Computed values

| crystal | space group | case | method | remark | formation energy relative to the most stable Ar site in the extreme Co-rich limit, where a native defect has zero formation energy [eV] | formation energy relative to the most stable Ar site in the extreme Si-rich limit, where a native defect has zero formation energy [eV] | formation energy relative to the most stable Ar site, at the midpoint of the chemical potential range [eV] |
|---|---|---|---|---|---|---|---|
| CoSi2 | Fm-3m | added Ar atom, having taken the site of one Co, which it pushed off | RPBE | not checked against measurements; may not be converged with the cell's size; probably only metastable against splitting into two defects | 0.16 | 1.04 | 0.59 |